DFT results

With DFT-HSE06, we obtain for Cu3PSSe3 [Cm] an atomic volume of 20.0 Å³/atom. Calculations on VTiCN [R3m] (at 2.5 GPa) with SevenNet-l3i5 (machine-learned potential) yield an atomic volume of 9.3 Å³/atom. Calculations on lithium arsenate [I-42m] with GAM yield an atomic volume of 11.0 Å³/atom. Calculations on Al2AsIn2PSb2 [Fmm2] with DFT (LDA) yield an atomic volume of 27.1 Å³/atom.